DFT results

ωB97M-V//PBE0-D3(BJ) predicts that gaseous ReF3 has an energy of the quintet relative to the triplet of 25.5 kJ/mol and an energy of the broken-symmetry singlet relative to the triplet of 38.3 kJ mol⁻¹.